Calculated properties

We ran HSE06-D3(BJ)//r²SCAN+rVV10 with a CCSD(T) cluster correction on the reaction SiHCl3(g) + H* → SiHCl2* + HCl(g) (exchange with a surface group; the two bonds swap partners) at a surface Si atom on Si(111) covered with adsorbed hydrogen (1.15 nm² cell) (remark: not checked against measurements) and found that its binding energy of the reactant to the surface (negative if bound) is -0.33 eV, its reaction energy from separated reactants to separated products is 0.48 eV, its pre-desorption reaction energy E<sub>rxn</sub> (vs. separated reactants) is 0.28 eV and its energy required to desorb the gaseous product is 0.20 eV.
When the etch step (*O)SiF3 + Cl2(g) → *OCl + SiClF3(g) (Cl2 breaking the last Si-O back bond; once the site has reacted with 1 HF) on low-quartz SiO<sub>2</sub> (0001) surface covered with geminal silanols at 9.7 OH groups per nm² (1.44 nm² cell) is calculated with rev-vdW-DF2//r²SCAN+rVV10 (remark: not checked against measurements), the adsorption energy ΔE<sub>ads</sub> of the unreacted species (more negative = more strongly bound) is -0.18 eV, the reaction energy from separated reactants to separated products is 1.45 eV, the energy change on forming the adsorbed products from the separated reactants is 1.06 eV and the E<sub>des</sub> of the gaseous product is 0.39 eV.
We ran RPBE//r²SCAN+rVV10 on the reaction N-H* + AlMe2Cl → N-AlMeCl* + CH4 (first ligand exchange) on β-Si<sub>3</sub>N<sub>4</sub>(0001) with 6.0 surface NH<sub>2</sub> and 6.0 surface NH species per square nanometre (1.50 nm² cell) (remark: not checked against measurements) and found that its E<sub>ads</sub> of the unreacted molecule (negative = bound) is -0.81 eV, its reaction energy from separated reactants to separated products is -0.91 eV, its reaction energy at the most stable site found, from separated reactants to separated products is -1.09 eV, its pre-desorption reaction energy, from separated reactants to adsorbed products is -0.74 eV and its ΔE<sub>des</sub> of the gaseous product is -0.18 eV.
When the reaction SiH2Cl2(g) → SiH2Cl* + Cl* (dissociative adsorption; SiH2Cl goes to the Ge atom and Cl to the Si atom) at the two atoms of one dimer (bare Si and bare Ge) on 2×1-reconstructed Si(001), otherwise H-terminated (2.36 nm² cell) is calculated with HSE06-D3(BJ)//r²SCAN+rVV10 (remark: not checked against measurements), the E<sub>ads</sub> of the unreacted molecule (negative = bound) is -0.56 eV and the energy of reaction, from isolated reactants to product is -2.27 eV.
When the ligand transfer O* + Hacac → O-H* + acac*, which hands acac to a top Ti atom (originally bonded to 5 O) on pristine anatase TiO<sub>2</sub>(101) (1.55 nm² cell) is calculated with rev-vdW-DF2//r²SCAN+rVV10 (remark: not checked against measurements), the adsorption energy E<sub>ads</sub> prior to reaction, with negative values for exothermic adsorption is -1.08 eV and the reaction energy referenced to the separated reactants is -1.19 eV.
When the reaction SiH2Cl2(g) → SiH2Cl* + Cl* (dissociative adsorption) at the two atoms of one dimer (bare Si and bare Si) on H-terminated Si(001)-(2×1) apart from the reaction site, with one C atom in the nearest equivalent top-layer site not bonded to the reaction site (2.36 nm² cell) is calculated with RPBE//r²SCAN+rVV10 (remark: not checked against measurements), the E<sub>ads</sub> of the unreacted molecule (negative = bound) is 0.23 eV and the energy of reaction, from isolated reactants to product is -1.70 eV.
When the etch step Cl2(g) → Cl (held as an anion, near the surface but with no covalent bond to it) + Cl (on 1 S) (Cl2 breaking its Cl-Cl bond) on monolayer MoS2 (1.40 nm² cell) is calculated with HSE06-D3(BJ)//r²SCAN+rVV10 (remark: not checked against measurements), the adsorption energy E<sub>ads</sub> prior to reaction, with negative values for exothermic adsorption is -0.30 eV and the reaction energy referenced to the separated reactants is 0.98 eV.
We ran RPBE//r²SCAN+rVV10 on the ligand transfer F* + BCl3 → Cl* + BFCl2, which hands Cl to a top Hf atom (originally bonded to 5 F and 3 O; already with 1 Cl in place of as many F) on surface-fluorinated monoclinic HfO<sub>2</sub>(-111) (F coverage: 18.3 atoms/nm²) (1.31 nm² cell) (remark: not checked against measurements; the starting surface has a lower form; the surface is metastable, as it has a lower form) and found that its adsorption energy E<sub>ads</sub> prior to reaction, with negative values for exothermic adsorption is 0.35 eV.
When the reaction SiH4(g) → SiH3* + H* (dissociative adsorption; SiH3 goes to the Ge rest atom and H to the Ge adatom) at an adatom and the nearest rest atom (bare Ge and bare Ge) on clean Ge(111)-(2×2) with adatoms (1.66 nm² cell) is calculated with rev-vdW-DF2//r²SCAN+rVV10 (remark: not checked against measurements), the E<sub>ads</sub> of the unreacted molecule (negative = bound) is -0.24 eV and the energy of reaction, from isolated reactants to product is -0.55 eV.
When the ligand transfer O* + SOCl2 → O-SOCl* + Cl*, which hands Cl to a top Zr atom (originally bonded to 6 O) on ZrO<sub>2</sub>(-111) (monoclinic phase, bare surface) (1.33 nm² cell) is calculated with ωB97M-V//r²SCAN+rVV10 (remark: not checked against measurements), the adsorption energy E<sub>ads</sub> prior to reaction, with negative values for exothermic adsorption is -1.20 eV.
When the ligand transfer F* + SiCl2(CH3)2 → Cl* + SiFCl(CH3)2, which hands Cl to a top Al atom (originally bonded to 3 O and 3 F) on fluorine-passivated α-Al<sub>2</sub>O<sub>3</sub>(0001) with 15.3 fluorine atoms per nm² (1.37 nm² cell) is calculated with HSE06-D3(BJ)//r²SCAN+rVV10 (remark: not checked against measurements), the adsorption energy E<sub>ads</sub> prior to reaction, with negative values for exothermic adsorption is -0.43 eV and the ΔE<sub>rxn</sub> (separated reactants → separated products, lowest-energy surface configuration found) is 0.58 eV.
We ran ωB97M-V//r²SCAN+rVV10 on the ligand transfer F* + GeCl4 → Cl* + GeFCl3, which hands Cl to a top Hf atom (originally bonded to 6 F) on HfF<sub>4</sub>(100) (1.52 nm² cell) (remark: not checked against measurements) and found that its adsorption energy E<sub>ads</sub> prior to reaction, with negative values for exothermic adsorption is -0.66 eV, its reaction energy from the separated reactants to the separated products is 0.32 eV, its energy of the adsorbed product state with respect to the separated reactants is -0.43 eV and its energy change on desorption of the gaseous product is 0.76 eV.
When the etch step CH3F(g) → CH3 (on 1 O) + F (on 1 Ir) (CH3F breaking its C-F bond) on unpassivated IrO<sub>2</sub>(110) surface (1.20 nm² cell) is calculated with RPBE//r²SCAN+rVV10 (remark: not checked against measurements), the adsorption energy E<sub>ads</sub> prior to reaction, with negative values for exothermic adsorption is -0.24 eV and the reaction energy referenced to the separated reactants is -1.49 eV.
When the reaction OH* + aniline → NHPh* + H2O (surface group's replacement) on hydroxylated bixbyite In<sub>2</sub>O<sub>3</sub>(111), OH_br density = 3.4 nm⁻² (br = bridging) (1.78 nm² cell) is calculated with HSE06-D3(BJ)//r²SCAN+rVV10 (remark: not checked against measurements), the E<sub>ads</sub> of the unreacted molecule (negative = bound) is -1.78 eV and the reaction energy at the most stable site found, from separated reactants to separated products is -0.47 eV.
When the reaction Ge2H6(g) → GeH3* + GeH3* (dissociative adsorption; GeH3 goes to the Si atom and GeH3 to the As atom) at the two atoms of one dimer (bare Si and bare As) on 2×1-reconstructed Si(001), otherwise H-terminated (2.36 nm² cell) is calculated with RPBE//r²SCAN+rVV10 (remark: not checked against measurements), the E<sub>ads</sub> of the unreacted molecule (negative = bound) is 0.37 eV and the energy of reaction, from isolated reactants to product is 0.21 eV.